First-principles data

DFT-PBEsol predicts that a neutral O interstitial (O_i) in BiCaHg (F-43m, cubic) (24-atom cell) has a greatest distance moved by any host atom of 0.838 Å.